revPBE predicts that a (110) film of YPbPS (≈12-Å-thick layer with the outermost Y substituted by Sc, indices in the ordered crystal's lattice basis) has a work function Φ of 3.63 eV.
r2SCAN predicts that perovskite YCrO3(100) (t_film = 11.2 Å) (remark: not the ground state) has an ionization potential of 4.74 eV.
PBEsol predicts that the (110) surface of zinc-blende ScN (F-43m) (8.6 Å film) has an ionization potential of 3.59 eV.
In the lab, bulk In2O3 (Ia-3) shows a band gap of 2.6 eV. PBE0@PBE gives a (010)-oriented surface of orthorhombic In2O3 (indium oxide) (Pbcn) (t_film = 8.3 Å) a computed Eg (direct) of 2.364 eV.
EAM (force field) predicts that orthorhombic TaW3Mo2 intermetallic (Amm2) has a VRH shear modulus G of 128.1 GPa, a modulus of elasticity (Hill average) of 332.8 GPa, a highest phonon frequency at q = 0 for the cell used in the calculation of 247.8 1/cm, an energy relative to the composition-weighted average of W2Mo and Ta2Mo in their Fmmm forms of -4.904 meV/atom, an isotropic Poisson ratio (VRH) of 0.299 and a vL (polycrystal) of 5.304 km/s.
RPBE predicts that a (010)-oriented surface of orthorhombic In2AlP3 (indium aluminum phosphide) (Imm2) (t_film = 12.2 Å) has an electron affinity χ of 3.84 eV.
PBE gives tetragonal GeAs a density of states N(E) averaged over approximately EF ± 0.4 eV of 0.316 states/eV per atom.
rev-vdW-DF2 predicts that a Cl atom occupying a S lattice site (Cl(S)) (site 3 of 3) in trigonal W2S3Te (P3m1) (site fraction 1/12) has a ΔE_sub of 1.50 eV.
r2SCAN gives Cu substituting for Au in purple plague (AuAl2) (Fm-3m) (1 in 16) (remark: doubtful) a density of states N(E) averaged over approximately EF ± 0.4 eV of 0.322 states/eV per atom.
r2SCAN+D3(BJ) predicts that rhombohedral Cd2AsPSe6 (R3) has a hole effective mass mh* harmonically averaged over directions of 0.848 mₑ, a VRH shear modulus G of 15.93 GPa, a modulus of elasticity (Hill average) of 40.13 GPa, an energy relative to the composition-weighted average of CdPSe3 and CdAsSe3 in their R-3 forms of 2.583 meV/atom and an isotropic Poisson ratio (VRH) of 0.259.
LDA predicts that a sheet of Janus SnSSe (number of layers: 3) has an energy of cleavage of 0.19 J m-2.
PET-OMat-S (machine-learned potential) gives tetragonal GaAlSb2 (gallium aluminum antimonide) (P-4m2) a volume per atom of 30.1 Å^3/atom.
SevenNet-0 (machine-learned potential) predicts that the (100) surface of RhCo (Pmmn) (6.5 Å film) has a surface energy γ of 2.16 J m-2.
LDA gives a sheet of rhombohedral ScGeBiTe4 (R3m) (number of layers: 2) (remark: doubtful) a work function Φ of 3.72 eV.
PBE+D3(BJ) gives a neutral missing Na atom (V(Na)) in antifluorite Na2S (periodic cell with 48 atoms) (remark: doubtful: the moment doesn't fit the electron count, so bands are partly filled on this k-mesh) a total spin magnetic moment of the cell of 0.840 Bohr magnetons and a largest atomic spin magnetic moment of 0.064 Bohr magnetons.
PBE gives a neutral Sn vacancy (site 1 of 3) in Sn3Ge3N8 (Pm) (28-atom cell) a total spin magnetic moment of the cell of 4.001 Bohr magnetons and a largest atomic spin magnetic moment of 0.593 Bohr magnetons.
PBE predicts that a (11-20) film of CaMgSi (about 9 Å thick (on the ordered crystal's own axes)) has a work function Φ of 3.80 eV.
r2SCAN+rVV10 gives a sheet of BN (P-6m2) (2 layers) a mean nearest-neighbour distance of 1.443 Å, a separation of the outermost nuclei along the surface normal of 3.291 Å and an average interlayer distance d of 3.290 Å.
PBEsol gives InGa2Al2As5 (R3m) a K0 of 67 GPa.
r2SCAN predicts that a neutral missing Te atom (V(Te)) (site 3 of 4) in trigonal Cd3Zn3Se2Te4 (P3m1) (36-atom supercell, referenced to the pure elements) (remark: doubtful: it includes the strain energy of another functional's geometry) has an E_form of 3.27 eV.
PBEsol gives a Pb atom occupying a Ga lattice site (Pb(Ga)) (site 1 of 2) in trigonal GaAlN2 (gallium aluminum nitride) (P3m1) (site fraction 1/8) (remark: doubtful: the moment doesn't fit the electron count, so bands are partly filled on this k-mesh) a total spin magnetic moment of the cell of 0.875 Bohr magnetons and a largest atomic spin magnetic moment of 0.300 Bohr magnetons.
PET-OMat-S (machine-learned potential) gives M'-YTaO4(010) (t_film = 5.4 Å) a surface energy γ of 0.54 J m-2.
LDA predicts that a neutral missing Sb atom (V(Sb)) in cubic AlSb (aluminum antimonide) (F-43m) (Sb-rich limit, 32-atom supercell) (remark: doubtful: it includes the strain energy of another functional's geometry) has an E_form of 4.17 eV.
LDA predicts that a (010)-oriented surface of orthorhombic Hf2ZrTi2N5 (hafnium zirconium titanium nitride) (Imm2) (t_film = 4.4 Å) has a work function Φ of 2.51 eV.